Calculated properties

With rev-vdW-DF2//r2SCAN+rVV10, we obtain for RuCp2 adsorbed on α-quartz SiO2(0001) with 9.7 F per nm² (coverage 0.70 per nm², intact) (remark: not checked against measurements) an adsorption energy (negative if bound) of -0.28 eV.

Calculations on a Co dopant on a Si site (Co_Si) in sinoite (Si2N2O) (charge 0, spin 5/2, about C1 symmetry, nucleus: N with 2 Si at 1.71 to 1.72 Å and 1 Co at 1.84 Å, 1.84 Å from the atom with the most spin) with PBEsol on HSE06 geometries (remark: the sign means little, as η is near 1) yield a ¹⁴N quadrupole coupling constant e²qQ/h of 0.22 MHz.

Calculations on a complex of Cl in an interstitial position and a substitutional Se atom (Cl_i–Se_Si) in Si (charge 0, spin 1/2, about Cs symmetry, nucleus: Si with 4 Si at 2.35 to 2.37 Å, 5.82 Å from the atom with the most spin, mean of 2 alike) with r2SCAN on HSE06 geometries (remark: probably depends on the cell's size; sensitive to the k-mesh) yield a Voronoi atomic spin population ρ of 0.007 electrons.

Calculations on a shorted capacitor of polar (Pca21) HfO2 (001) between Pt(110) electrodes (8 cation planes thick, fcc Pt strained to fit the film, abrupt single-domain model, polarization counted from cubic fluorite, polarized from bottom to top, with one O moved from the film's outermost layer into the electrode at the bottom interface, one per 79 Å², neutral cell) with RPBE on r2SCAN+rVV10 geometries (remark: the same calculation in r2SCAN+rVV10 missed its lab check; the electrode is strained by up to 6.2%; an electrode reconstructed; the defect may be spread over several sites; includes a change in the film far from the defect) yield a ΔE for O transfer (film → electrode) of 2.73 eV.